## monoclinic HfO2(-111) hydroxylated to 2.3 OH/nm² at terminal sites and 2.3 OH/nm² at bridging sites, reaction C4H9S* + H* → BuSH at a full inhibitor layer of butanethiol (bound by BuSH + OH* → C4H9S* + H2O; 3.8 per nm²), 1.31 nm² supercell
transition-state theory on r2SCAN+rVV10 results
remark: this method missed its lab check on layers' densities and losses; the saddle may be that of another motion
activation energy of the forward reaction from the local Arrhenius slope at 250 °C: 0.84 eV
forward Arrhenius parameter lg(A/s⁻¹) at 250 °C: 13.2
log10[k₊ (s⁻¹)] for the forward reaction at 250 °C: 5.1
log10 of the reverse rate constant in s⁻¹ at 250 °C: 10.7

## pristine (100) surface of TiN, reaction [C2F3O2]* + Mo(CO)6 → [C2F3O2]Mo(CO)5* + CO at a full inhibitor layer of CF3COOH (bound by CF3COOH → C2O2F3* + ½ H2; 5.6 per nm²), 1.78 nm² supercell
optB88-vdW//r2SCAN+rVV10 results
remark: not checked against measurements; from a constrained structure, not a true saddle
E_TS relative to the separated reactants: 6.48 eV
activation barrier from the adsorbed state: 6.93 eV

## bare W(110) surface, tris(tert-butoxy)(hydroxy)silane adsorbed on a full inhibitor layer of aniline (bound by aniline → C6H6N* + ½ H2; 2.7 per nm²), less one molecule per cell,, at a gas pressure of 10 Pa, in a 1.48 nm² simulation cell
transition-state theory on rev-vdW-DF2//r2SCAN+rVV10 results
remark: not checked against measurements; with estimated vibrations
common logarithm of the fraction of sites occupied by the intact molecule at equilibrium at 250 °C, disregarding reactions: -3.7

## bare Cu(111) surface, H2 adsorbed on a full inhibitor layer of butyl(dimethylamino)dimethylsilane (bound by SiMe2(nBu)(NMe2) → SiC8H20N* + ½ H2; 1.3 per nm²), 1.48 nm² supercell
transition-state theory on r2SCAN+rVV10 results
remark: this method missed its lab check on layers' densities and losses
log10 of the desorption prefactor of the molecularly adsorbed species in s⁻¹ at 250 °C: 12.7
log10 of the rate coefficient for molecular desorption in s⁻¹ at 150 °C: 12.6
log10 of the rate coefficient for molecular desorption in s⁻¹ at 250 °C: 12.7
log10 of the rate coefficient for molecular desorption in s⁻¹ at 350 °C: 12.6
log10 of the rate coefficient for molecular desorption in s⁻¹ at 450 °C: 12.6

## amorphous Si3N4 with 4.3 NH2 and 4.3 NH per nm², carrying the product of N-H* + Ru(EtCp)(NC4H4) → N-Ru(EtCp)* + pyrrole, reaction Ru(EtCp)* + H2 → RuH* + EtCpH, 1.16 nm² supercell
rev-vdW-DF2//r2SCAN+rVV10 results
remark: not checked against measurements; its edge-sharing tetrahedra may be unusually reactive; one patch of a glass that a learned potential made; the precursor's own reaction is doubtful; the slab has a lower form
reaction energy before product desorption, relative to the separated reactants: 0.56 eV
reaction energy from the separated reactants to the separated products: 3.02 eV
ΔE, separated reactants → separated products, annealed surface: 3.01 eV
gaseous product desorption energy: 2.46 eV

## native oxide of Co metal (wurtzite CoO(0001) model, 5.7 bridging OH groups per nm²), reaction [C4H9O3P]H* + Hf(NMe2)4 → [C4H9O3P]Hf(NMe2)3* + HNMe2 (Hf(NMe2)4 = tetrakis(dimethylamido)hafnium) at a full inhibitor layer of butylphosphonic acid (bound by BuPO3H2 → PC4H10O3* + H*; 2.8 per nm²), at a gas pressure of 10 Pa, in a 1.40 nm² simulation cell
transition-state theory on optB88-vdW//r2SCAN+rVV10 results
remark: not checked against measurements; a chelated product may be lower; a surface atom is drawn up, over an unknown barrier; an upper limit; this method nearly closes the oxide's gap; with estimated vibrations
log10 of the site-normalised net rate (s⁻¹) at 350 °C, parallel reactions not considered: 4.0

## OH-terminated amorphous Ta2O5 (4.7 OH nm⁻²), reaction O-[C5H13O2Si]* + MoCl5 → O-MoCl4* + [C5H13O2Si]Cl at a full inhibitor layer of trimethoxy(propyl)silane (bound by Si(nPr)(OMe)3 + H* → SiC5H13O2* + CH4O; 1.6 per nm²), less one molecule per cell,, 1.27 nm² supercell
HSE06-D3(BJ)//r2SCAN+rVV10 results
remark: not checked against measurements; a higher saddle may lie on the way; from a constrained structure, not a true saddle; one patch of a glass that a learned potential made; the slab has a lower form
E_TS relative to the separated reactants: 1.58 eV
activation barrier from the adsorbed state: 3.12 eV

## OH-terminated amorphous SiO2 (4.1 OH nm⁻²), reaction O-[C3H9Si]* + NiCp2 → O-Ni(C5H5)* + [C3H9Si]C5H5 (NiCp2 = bis(cyclopentadienyl)nickel) at a full inhibitor layer of (dimethylamino)trimethylsilane (bound by SiMe3(NMe2) + H* → SiC3H9* + C2H7N; 2.8 per nm²), 1.45 nm² supercell
r2SCAN+rVV10 results
remark: not checked against measurements; its electronic state is in doubt; one patch of a glass that a learned potential made; the slab has a lower form
reaction energy before product desorption, relative to the separated reactants: 2.01 eV

## hydroxylated rutile SnO2(110), with 4.7 terminal OH and 4.7 bridging OH per nm², tricarbonyl(2,3-dimethylbutadiene)ruthenium adsorbed, 1.29 nm² cell
r2SCAN+rVV10 results
remark: sensitive to the slab's thickness
change in the cell's dipole moment on adsorption (positive if its positive end points outward): -0.30 e Å
ΔE_ZPE of adsorption: 0.01 eV
ΔS_ads (harmonic, 250 °C, 1 bar): -186 J/(mol K)

## amorphous Al2O3 with no terminating surface groups, tricarbonyl(2,3-dimethylbutadiene)ruthenium adsorbed, at a gas pressure of 10 Pa, in a 1.11 nm² simulation cell
transition-state theory on ωB97M-V//r2SCAN+rVV10 results
remark: not checked against measurements; one patch of a glass that a learned potential made
common logarithm of the fraction of sites occupied by the intact molecule at equilibrium at 250 °C, disregarding reactions: -5.2

## bare Ru(0001), reaction [C6H5N]H* + NiCp2 → [C6H5N]Ni(C5H5)* + CpH (NiCp2 = bis(cyclopentadienyl)nickel) at a full inhibitor layer of aniline (bound by aniline → C6H6N* + ½ H2; 1.9 per nm²), less one molecule per cell,, 1.57 nm² cell
rev-vdW-DF2//r2SCAN+rVV10 results
remark: not checked against measurements; a higher saddle may lie on the way; a spectator ligand has slipped on or left its metal; its electronic state is in doubt
E_TS relative to the separated reactants: -0.86 eV
activation barrier from the adsorbed state: 2.35 eV

## bare Mo(110) surface, reaction MoO2Cl2 → MoO2Cl* + Cl* at a full inhibitor layer of pyridine (bound by pyridine → C5H4N* + ½ H2; 4.6 per nm²), at a gas pressure of 10 Pa, in a 1.54 nm² simulation cell
transition-state theory on r2SCAN+rVV10 results
remark: not checked against measurements; the adsorbed precursor is ionized, so this holds only at about one per cell; the product can fall back, so it assumes a further step that takes 1 s; with estimated vibrations
log10 of the site-normalised net rate (s⁻¹) at 250 °C, parallel reactions not considered: -5.5
log10 of the site-normalised net rate (s⁻¹) at 400 °C, parallel reactions not considered: -7.4
log10 of the site-normalised net rate (s⁻¹) at 550 °C, parallel reactions not considered: -8.6

## AlN(0001), with NH2 on three in four of the top Al atoms and NH3 on the rest, carrying the product of Mo(PhEt)2 → Mo(PhEt)* + PhEt, reaction Mo(PhEt)* + H2 → Mo(H2)* + PhEt (with the co-reactant's H-H bond parted), 1.00 nm² cell, gas at 10 Pa
transition-state theory on HSE06-D3(BJ)//r2SCAN+rVV10 results
remark: not checked against measurements; a lower path may exist; from a constrained structure, not a true saddle; its electronic state is in doubt; the polar slab has an unscreened field; the precursor's own reaction is doubtful; with estimated vibrations
log10 of the site-normalised net rate (s⁻¹) at 150 °C, parallel reactions not considered: -8.5
log10 of the site-normalised net rate (s⁻¹) at 250 °C, parallel reactions not considered: -5.0
log10 of the site-normalised net rate (s⁻¹) at 350 °C, parallel reactions not considered: -2.7
log10 of the site-normalised net rate (s⁻¹) at 450 °C, parallel reactions not considered: -1.1

## disordered RuO2 layer on Ru(0001), with 3.8 OH per nm² (a model of ruthenium's native oxide), bis(ethylcyclopentadienyl)ruthenium adsorbed on a full inhibitor layer of acetylacetone (enol) (bound by Hacac + OH* → C5H7O2* + H2O; 2.5 per nm²), less one molecule per cell,, 1.57 nm² supercell
optB88-vdW//r2SCAN+rVV10 results
remark: not checked against measurements; its electronic state is in doubt; one patch of a glass that a learned potential made
non-dissociative adsorption energy (negative if bound): -1.54 eV